Computed values

amorphous phase of InGaZnO4 (270 K/ps quench), In atom (bonded to 5 O; 2.80 Å from the defect) at an O vacancy with one H 3.6 Å away (charge -1; as H on metal; the missing O was bonded to 2 In and 1 Ga; the metals nearest to the vacant site are Zn at 1.5 Å, In at 1.9 Å, Zn at 2.1 Å, Zn at 2.6 Å and Ga at 3.0 Å)
functional: LAK on r2SCAN geometries
remark: such values missed their lab check, which had only other elements; a learned potential made the glass; metals trap two of the electrons, and in HSE06 such forms are almost never as stable as charge +1; includes a lasting rearrangement of the glass
¹¹⁵In C_Q: 185 MHz

the reaction MoCl4* + H* → MoCl3* + HCl* on Mo/Si-terminated tetragonal MoSi2(110)
functional: r2SCAN+rVV10//rev-vdW-DF2
remark: the same calculation in rev-vdW-DF2 missed its lab check; the path's real top is probably higher; only an estimate, as no saddle converged
activation barrier with respect to the separately adsorbed reactants: 1.81 eV

reaction SiH3Cl* → SiH2Cl* + H* on Si-terminated NbSi2(10-12) precovered with 3.9 N(CH3)2 per nm², 1.53 nm² cell
functional: harmonic transition-state theory on r2SCAN+rVV10//rev-vdW-DF2
remark: the same calculation in rev-vdW-DF2 missed its lab check on clean surfaces' barriers; the layer rearranges into a higher form than its reference, and a lower one may exist; any barrier to entering the layer is left out
decadic logarithm of the reactive sticking coefficient at 300 °C in the absence of blocking by the layer: -2.3

loss of one O atom from adsorbed CHCCHO to the Rh(100) surface, leaving CHCCH* and O*
functional: r2SCAN+rVV10//rev-vdW-DF2
remark: not checked against measurements
reaction energy for separately adsorbed reactants and products: 0.14 eV

C (space group Fd-3m), Mg on C's site next to Si on C's site, charge +1, spin 1/2, about Cs symmetry, nucleus: C with 3 C at 1.52 to 1.54 Å and 1 Si at 1.82 Å, 3.0 Å from the atom with the most spin, mean of 2 alike
functional: HSE06
remark: probably depends on the cell's size
A(¹³C) principal value (smallest in magnitude): -0.22 MHz
¹³C hyperfine tensor eigenvalue with the second-largest absolute value: -0.55 MHz
¹³C hyperfine tensor eigenvalue with the largest absolute value: 7.92 MHz
part of the ¹³C hyperfine constant a_iso due to core-electron spin polarization: -3.06 MHz

amorphous silicon nitride with excess silicon and 13 at.% incorporated H (SiN:H, simulated as Si52N56H16), one He atom, at one cell's lowest site, centred 2.14 Å from the nearest atom of the undisturbed glass, closest contact He to H 2.16 Å
functional: r2SCAN on r2SCAN+rVV10 geometries
remark: not checked against measurements; the glass is a bond-switching model
solution energy (relative to the free gas, negative if bound): 0.10 eV

fluorinated bixbyite In2O3(111) bearing 3.4 F per nm² in bridging sites, recoil ejection of O from the surface, kick 25° from the outward normal at a random open azimuth to the O atom, which has 3 O-In bonds to the surface and lies 0.63 Å below the highest atom, 1.78 nm² cell at 0 K
functional: r2SCAN molecular dynamics
remark: not checked against measurements
threshold recoil energy Eth: 7.51 eV
threshold recoil energy divided by the unrelaxed removal energy: 1.20

Zn2SnO4 (P4122) doped to 1.5×10²¹ cm⁻³ with Mo on the Zn sublattice (6.25% of sites), periodic array of neutral dopants, site beside 6 O, at the undoped r2SCAN lattice, no spin-orbit coupling
functional: HSE06 on r2SCAN geometries
remark: not checked against measurements
calculated center of gravity of the majority-spin in-gap impurity band relative to the valence-band maximum: 2.02 eV
calculated E_min − E_VBM for the majority-spin impurity band in the gap: 1.85 eV
calculated E_top − E_VBM of the majority-spin in-gap impurity band: 2.14 eV
fractional occupancy f of the majority-spin impurity band within the gap: 100 %
percentage molybdenum character of the dopant-induced in-gap band in the majority spin channel: 78 %
total projected weight on Mo's neighbors of the in-gap impurity states in the majority spin channel: 14 %

ZrSi2 (space group Cmcm), free-standing 0.73 nm thick (001) film, 4 atomic layers
functional: r2SCAN
remark: this method missed its lab check on elements' work functions
work function: 4.38 eV

O at the Σ13 (510)[001] STGB in bcc W, one solute atom per 0.77 nm²
functional: r2SCAN
remark: only its sign was checked against measurements; the fracture surfaces are metastable
free-surface minus interface segregation energy per solute atom (Rice-Wang, negative = embrittling), with the solute at its as-cleaved surface site: -1.66 eV
change in the Griffith work of interfacial separation due to the solute (solute left at the site where cleavage finds it): -0.35 J/m^2

the reactant complex of the gas-phase ligand exchange MoI4 + SiH(CH3)3 → MoHI3 + SiI(CH3)3, triplet
functional: r2SCAN-D4//ωB97X-D3(BJ)
remark: not checked against measurements
ΔH(298 K) relative to separated reactants: -30.7 kJ/mol

a-InZnO (In:Zn = 1:1), O atom (bonded to 2 In and 2 Zn; 3.36 Å from the defect) at interstitial H (charge -1; as a hydroxyl; nearest metals In at 2.2 Å, Zn at 2.3 Å, Zn at 2.3 Å, Zn at 2.5 Å and Zn at 2.8 Å)
functional: r2SCAN
remark: not checked against measurements; a learned potential made the glass; it may ionize in a larger cell; metals trap two of the electrons, and in HSE06 such forms are almost never as stable as charge +1; without the cell's charged background, about 0.2 eV higher per unit of positive charge; with the core hole its sign may differ
initial-state O 1s core-level binding energy shift relative to the O average in the defect-free film: 0.28 eV
initial-state ΔBE(O 1s) vs. the same atom without the defect: -0.03 eV

α-cristobalite SiO2(101) with 4.9 single silanols per nm², etch step (*CH2)SiF3 + HF(g) → *CH3 + SiF4(g) (HF breaking the last Si-C back bond), 1.63 nm² cell
functional: r2SCAN+rVV10
remark: not checked against measurements
adsorption energy ΔE_ads of the unreacted species (more negative = more strongly bound): -0.61 eV
E_rxn (non-interacting products minus non-interacting reactants): -1.07 eV
reaction energy from separated reactants to adsorbed products: -1.28 eV
E_des of the gaseous product: 0.21 eV

IrO2 (space group P42/mnm), Sb migration by the interstitial mechanism
functional: PBEsol on r2SCAN geometries
remark: not checked against measurements; a structure wasn't relaxed in its final electronic state
activation energy for migration in the [001] direction: 0.52 eV
barrier to long-range 3D migration: 1.89 eV
solution energy at the highest saddle point, relative to bulk Sb: 5.84 eV
energy of the true interstitial relative to the lowest-energy configuration, in which it occupies a host site: 0.36 eV
Em for the direct interstitial mechanism, solute never residing on a host site: 0.16 eV

3C-gallium monophosphide, P-site Sn, charge +1, spin 1, about C3v symmetry, nucleus: Ga with 3 P at 2.35 Å and 1 Sn at 2.53 Å, 2.53 Å from the atom with the most spin
functional: PBEsol on HSE06 geometries
remark: the ground state is unsure
atomic spin population (Voronoi partitioning): 0.006 electrons

vacuum-separated HfO2 (001) slab containing 6 cation planes and constructed from the non-centrosymmetric orthorhombic structure (space group Pca2_1), polar axis c, 1×2 cell, with 2 × (OH⁻ added on the positive face and H⁺ added on the negative face), doped with 1 Y for Hf and 1 interstitial H per 52 Å² cell, dopants in the middle layers
functional: PBEsol on r2SCAN+rVV10 geometries
remark: not checked against measurements; includes a rearrangement of a face; sensitive to the arrangement of H; its sign can depend on which middle layer the dopants took
Δ[E_vac(+P face) − E_vac(−P face)] on doping: -1.46 eV